DFT results

Calculations on tetragonal lead(II) oxide with PBE+D3(BJ) yield a calculated band gap of 1.3 eV. As measured, PbO (P4/nmm) has a band gap of 1.96 eV (α, direct).